HSE06 hybrid DFT gives monoclinic SnTeS4 [P2/m] a calculated band gap of 1.3 eV.

r2SCAN meta-GGA predicts that hexagonal CaNiCu4 [P-6m2] has a calculated band gap of 0.0 eV.

HSE06 hybrid DFT predicts that CeNiSnH [Pnma] has a calculated band gap of 0.0 eV.

r2SCAN meta-GGA gives trigonal BiPdPtO6 [P-31c] a calculated band gap of 0.0 eV.

r2SCAN meta-GGA predicts that cubic NpSi3 [Pm-3m] has a calculated band gap of 0.0 eV.

HSE06 hybrid DFT gives hexagonal CuNbS2 [P63/mmc] a calculated band gap of 0.5 eV.

HSE06 hybrid DFT predicts that tetragonal YRhPdSi2 [I-4m2] has a calculated band gap of 0.0 eV.

HSE06 hybrid DFT predicts that LiMnNp2O8 [Cmmm] has a calculated band gap of 2.4 eV.